DFT results

Formula & Case & Theory & Length of the new Si-O bond in the product [Å] & Length of the new O-H bond in the product [Å] \\
\hline
α-quartz SiO2(0001) with 9.7 geminal silanols per nm² & etch step (*O)2SiF2 + MeOH(g) → (*O)SiF2(OCH3) + *OH (MeOH breaking the Si-O back bond), 1.44 nm² cell & r2SCAN+rVV10 & 1.62 & 0.97 \\